With PBEsol, we obtain for the band of the Si-Cl stretch of Cl bonded to Si (one mode per cell) at the reacting site before the step H(g) + Cl* → HCl(g) (at a surface Si atom) on Cl-covered Si(110) (1.3 nm² cell) (remark: not checked against measurements; rough, from few k-points) an absolute IR intensity A per cell (E ∥ surface, both directions summed) of 7.5 km/mol.

Calculations on the band of the Si-O stretch of OH bonded to Si (mixed with the motion of the slab's own bonds; bend of OH bonded to Si; the higher in wavenumber of 2 such; one mode per cell) on α-cristobalite SiO2(101) surface with 4.9 single silanol groups per nm² (A_cell = 1.6 nm²) with HSE06-D3(BJ) (remark: not checked against measurements) yield an infrared band strength per cell for out-of-plane polarisation of 240 km/mol.

Calculations on the band of the rock of CH3 bonded to N (mixed with the rock of CH3 bonded to C; the 3rd highest in wavenumber of 3 such; 3 modes per cell) at the reacting site after the step Hf(NEtMe)4 → Hf(NEtMe)3* + NEtMe* on bare (0001)-oriented β-Si3N4 surface (A_cell = 1.5 nm²) with r2SCAN+rVV10 (remark: not checked against measurements; the product may have lower forms) yield an infrared band strength per cell for out-of-plane polarisation of 2.2 km/mol.